Simulation summary

Within PBEsol+D3(BJ), rock-salt CdO is found to have a DOS within ~0.4 eV of E_F of 0.299 states/eV per atom.

The (100) surface of In5P3Sb2 (I-4m2) (4.3 Å film) was studied in r2SCAN, where its calculated E_g^dir equals 1.296 eV.

Within r2SCAN, Ni substituting for Li (3-fold site) in LiCaSn (P-6m2) (1 in 12) is found to have a substitutional energy of 1.30 eV.

Te substituting for P (next to 4 In) in In4AlP5 (I-4) (1 in 15) was studied in PET-MAD-S 1.6 (machine-learned potential), where its substitutional energy equals 0.21 eV.